Computed values

Calculations on the etch step (*O)3SiCl + HF(g) + HF(g) → (*O)2SiClF + *OH + HF(g) (HF breaking the Si-O back bond, with a second HF as the proton's relay) on SiO2(101) (α-cristobalite, 4.9 Cl/nm²) (in-plane cell area of 1.63 nm²) with r²SCAN+rVV10 (remark: not checked against measurements) yield an energy of co-adsorption of both molecules prior to reaction (exothermic negative) of -0.68 eV, a relative energy of the separated products (separated reactants = 0) of 0.48 eV, a ΔE_r for the most favorable site identified (isolated reactants → isolated products) of -0.40 eV and a reaction energy from separated reactants to adsorbed products of 0.27 eV.